DFT results

PBEsol+U+V predicts that monoclinic CoCrO5P (space group C2/c, No. 15) (element: Co) has an average U value from linear response theory of 7.64 eV, an average intersite interaction V with the ligands from linear-response theory of 0.98 eV and a d-orbital contribution to the valence band maximum from PBEsol+U+V of 18 %.
PBEsol+U+V gives trigonal Fe3TlO6 (space group P312, No. 149) (element: Fe) an average U value from linear response theory of 6.74 eV, an average intersite interaction V with the ligands from linear-response theory of 1.14 eV and a d-orbital contribution to the valence band maximum from PBEsol+U+V of 15 %.
PBEsol+U+V predicts that tetragonal Mo2MnO4 (space group I4_1/amd, No. 141) (element: Mo) has an average U value from linear response theory of 4.32 eV, an average intersite interaction V with the ligands from linear-response theory of 0.84 eV and a d-orbital contribution to the valence band maximum from PBEsol+U+V of 60 %.
PBEsol+U+V gives trigonal VMn2Cl6 (space group P-31m, No. 162) (element: Mn) an average U value from linear response theory of 5.25 eV, an average intersite interaction V with the ligands from linear-response theory of 0.04 eV and a d-orbital contribution to the valence band maximum from PBEsol+U+V of 20 %.
PBEsol+U+V gives monoclinic chromium(II) fluoride (space group P2_1/c, No. 14) (element: Cr) an average U value from linear response theory of 6.53 eV, an average intersite interaction V with the ligands from linear-response theory of 1.41 eV and a d-orbital contribution to the valence band maximum from PBEsol+U+V of 65 %.
PBEsol+U+V gives triclinic V4LiO5 (space group P-1, No. 2) (element: V) an average U value from linear response theory of 6.13 eV, an average intersite interaction V with the ligands from linear-response theory of 0.85 eV and a d-orbital contribution to the valence band maximum from PBEsol+U+V of 81 %.
PBEsol+U+V predicts that monoclinic Mn3AgRbSe4 (space group P2, No. 3) (element: Mn) has an average U value from linear response theory of 5.25 eV, an average intersite interaction V with the ligands from linear-response theory of 0.16 eV and a d-orbital contribution to the valence band maximum from PBEsol+U+V of 21 %.
PBEsol+U+V gives calcite-type FeBO3 (space group R-3c) (element: Fe) an average U value from linear response theory of 6.20 eV, an average intersite interaction V with the ligands from linear-response theory of 0.98 eV and a d-orbital contribution to the valence band maximum from PBEsol+U+V of 8 %.
PBEsol+U+V predicts that Li2MnCl4 (space group Fd-3m) (element: Mn) has an average U value from linear response theory of 4.90 eV, an average intersite interaction V with the ligands from linear-response theory of 0.12 eV and a d-orbital contribution to the valence band maximum from PBEsol+U+V of 10 %.
PBEsol+U+V predicts that tetragonal Mn2CoCs2S4 (space group I-42d, No. 122) (element: Mn) has an average U value from linear response theory of 5.78 eV, an average intersite interaction V with the ligands from linear-response theory of 0.32 eV and a d-orbital contribution to the valence band maximum from PBEsol+U+V of 16 %.
PBEsol+U+V gives MnCuP (space group P42/mmc) (element: Mn) an average U value from linear response theory of 5.55 eV, an average intersite interaction V with the ligands from linear-response theory of 0.42 eV and a d-orbital contribution to the valence band maximum from PBEsol+U+V of 54 %.
PBEsol+U+V gives blossite (copper pyrovanadate) (element: Cu) an average U value from linear response theory of 9.86 eV, an average intersite interaction V with the ligands from linear-response theory of 1.31 eV and a d-orbital contribution to the valence band maximum from PBEsol+U+V of 7 %.
PBEsol+U+V gives triclinic Fe3CoLi4O8 (space group P1, No. 1) (element: Fe) an average U value from linear response theory of 5.98 eV, an average intersite interaction V with the ligands from linear-response theory of 1.29 eV and a d-orbital contribution to the valence band maximum from PBEsol+U+V of 22 %.
PBEsol+U+V predicts that orthorhombic MoCrO4 (space group Cmmm, No. 65) (element: Mo) has an average U value from linear response theory of 4.86 eV, an average intersite interaction V with the ligands from linear-response theory of 1.24 eV and a d-orbital contribution to the valence band maximum from PBEsol+U+V of 43 %.
PBEsol+U+V predicts that MnF3 (space group C2/c) (element: Mn) has an average U value from linear response theory of 6.66 eV, an average intersite interaction V with the ligands from linear-response theory of 1.36 eV and a d-orbital contribution to the valence band maximum from PBEsol+U+V of 36 %.
PBEsol+U+V predicts that rhombohedral Ni2LiO4 (space group R-3m, No. 166) (element: Ni) has an average U value from linear response theory of 9.53 eV, an average intersite interaction V with the ligands from linear-response theory of 1.27 eV and a d-orbital contribution to the valence band maximum from PBEsol+U+V of 15 %.